Calculations on the vacancy-As pair (V_N–As_N) in wurtzite GaN [P6_3mc, hexagonal] (overall spin moment 0 μB when the defect charge is +3, 1 μB when it is +2, metastable arrangement when it is +2) with HISS (remark: one charge is never the lowest (negative U); such values missed their lab check) yield a vertical emission energy if radiative (electron capture at charge +3) of 2.09 eV, a vertical photoionization energy (electron release from charge +2) of 3.96 eV, a vertical emission energy if radiative (hole capture at charge +2) of 0.09 eV and a vertical photoionization energy (hole release from charge +3) of 1.97 eV. Calculations on the vacancy-Ga pair (V_O–Ga_Al) in alpha-Al2O3 [R-3c, rhombohedral] (overall spin moment 0 μB when the defect charge is +2, 1 μB when it is +1, metastable arrangement when it is +1) with HISS (remark: one charge is never the lowest (negative U); such values missed their lab check) yield a vertical emission energy if radiative (electron capture at charge +2) of 3.65 eV, a vertical photoionization energy (electron release from charge +1) of 6.86 eV, a vertical emission energy if radiative (hole capture at charge +1) of 2.58 eV and a vertical photoionization energy (hole release from charge +2) of 5.80 eV. Calculations on Br on the O site (Br_O) in c-In2O3 (M_tot = 0 μ_B at q = +3, M_tot = 1 μ_B at q = +2) with DD-r²SCAN (remark: such values missed their lab check) yield a vertical emission energy if radiative (electron capture at charge +3) of 0.68 eV. With HISS, we obtain for the vacancy-P pair (V_N–P_Si) in beta-Si3N4 (nitrogen site having 3 silicon neighbours, mean distance 1.74 Å, excess of spin-up over spin-down worth 1 μB at charge +1 and 0 μB at charge 0) (remark: one charge is never the lowest (negative U); such values missed their lab check) a vertical emission energy if radiative (electron capture at charge +1) of 3.53 eV, a vertical photoionization energy (electron release from charge 0) of 5.59 eV, a vertical emission energy if radiative (hole capture at charge 0) of 1.03 eV and a vertical photoionization energy (hole release from charge +1) of 3.09 eV. With HISS, we obtain for Li on Ga's site in zinc-blende GaP [F-43m] (net spin 1 μB at charge -1 and 0 μB at charge -2) (remark: such values missed their lab check) a vertical emission energy if radiative (electron capture at charge -1) of 1.54 eV and a vertical photoionization energy (hole release from charge -1) of 1.00 eV. With HISS, we obtain for C on Al's site in wurtzite AlN [P63mc] (net spin 1 μB at charge -2 and 0 μB at charge -3, in a metastable form at charge -2) (remark: one charge is never the lowest (negative U); such values missed their lab check) a vertical emission energy if radiative (electron capture at charge -2) of 0.32 eV, a vertical photoionization energy (electron release from charge -3) of 2.58 eV, a vertical emission energy if radiative (hole capture at charge -3) of 4.04 eV and a vertical photoionization energy (hole release from charge -2) of 6.30 eV. Calculations on the vacancy-Ca pair (V_O–Ca_Hf) in monoclinic HfO2 (O site surrounded by 3 Hf atoms averaging 2.08 Å away, m_tot(q = 0) = 0 μB, m_tot(q = -1) = 1 μB, q = -1 not in its ground-state configuration) with r²SCAN (remark: the host also self-traps holes; such energies were too low in their lab check) yield a vertical emission energy if radiative (hole capture at charge -1) of 2.27 eV. With HISS, we obtain for Os on the Cd site (Os_Cd) in zinc-blende CdTe (M_tot = 0 μ_B at q = +2, M_tot = 1 μ_B at q = +1) (remark: such values missed their lab check) a vertical emission energy if radiative (electron capture at charge +2) of 1.09 eV, a vertical photoionization energy (electron release from charge +1) of 1.74 eV, a vertical emission energy if radiative (hole capture at charge +1) of 0.11 eV and a vertical photoionization energy (hole release from charge +2) of 0.76 eV. Calculations on the N-Ge pair (N_i–Ge_Si) in diamond cubic Si (M_tot = 0 μ_B at q = +1, M_tot = 1 μ_B at q = 0) with HSE (remark: such energies were too low in their lab check) yield a vertical emission energy if radiative (electron capture at charge +1) of 0.52 eV, a vertical photoionization energy (electron release from charge 0) of 0.82 eV, a vertical emission energy if radiative (hole capture at charge 0) of 0.33 eV and a vertical photoionization energy (hole release from charge +1) of 0.62 eV. With DD-r²SCAN, we obtain for an O substitutional (O_C) in diamond (C) (M_tot = 1 μ_B at q = +1, M_tot = 0 μ_B at q = 0) (remark: the spin is unsure; may be a broken-symmetry spin state; such values missed their lab check) a vertical emission energy if radiative (electron capture at charge +1) of 2.35 eV, a vertical photoionization energy (electron release from charge 0) of 4.30 eV, a vertical emission energy if radiative (hole capture at charge 0) of 1.29 eV and a vertical photoionization energy (hole release from charge +1) of 3.23 eV. Calculations on a N interstitial defect (N_i) in HfZrO4 [Pc, monoclinic] (overall spin moment 0 μB when the defect charge is +3, 1 μB when it is +2, metastable arrangement when it is +3) with HSE (remark: such energies were too low in their lab check) yield a vertical emission energy if radiative (electron capture at charge +3) of 3.06 eV. Calculations on N on the O site (N_O) in anatase TiO2 [I4_1/amd, tetragonal] (M_tot = 0 μ_B at q = +5, M_tot = 1 μ_B at q = +4) with HISS (remark: it has rearranged away from the named sites; one charge is never the lowest (negative U); an unsure charge correction; such values missed their lab check) yield a vertical emission energy if radiative (electron capture at charge +5) of 0.09 eV and a vertical photoionization energy (electron release from charge +4) of 3.49 eV. Calculations on vanadium on the Zr site in monoclinic ZrO2 (M_tot = 1 μ_B at q = 0, M_tot = 2 μ_B at q = -1) with HISS (remark: such values missed their lab check) yield a vertical emission energy if radiative (electron capture at charge 0) of 1.90 eV and a vertical photoionization energy (electron release from charge -1) of 4.73 eV. Calculations on Sr on the Ga site (Sr_Ga) in monoclinic Ga2O3 (gallium site having 6 oxygen neighbours, mean distance 2.00 Å, excess of spin-up over spin-down worth 1 μB at charge 0 and 0 μB at charge -1) with HISS (remark: the same atoms are lower as another defect; such values missed their lab check) yield a vertical emission energy if radiative (electron capture at charge 0) of 2.48 eV and a vertical photoionization energy (electron release from charge -1) of 5.20 eV. Calculations on Si on Ga's site next to interstitial F in InGaZnO4 [P2/m] (with its cations ordered, net spin 1 μB at charge +1 and 0 μB at charge 0, in a metastable form at charge 0) with r²SCAN (remark: the same atoms are lower as another defect; one charge would lose its carrier to a band; such energies were too low in their lab check) yield a vertical emission energy if radiative (electron capture at charge +1) of 0.51 eV and a vertical photoionization energy (hole release from charge +1) of 1.28 eV. With HSE, we obtain for a vacancy on the Ge sublattice (V_Ge) in hexagonal GeO2 (overall spin moment 1 μB when the defect charge is -1, 0 μB when it is -2, metastable arrangement when it is -1) (remark: one charge is never the lowest (negative U); such energies were too low in their lab check) a vertical emission energy if radiative (electron capture at charge -1) of 0.48 eV and a vertical photoionization energy (hole release from charge -1) of 5.11 eV.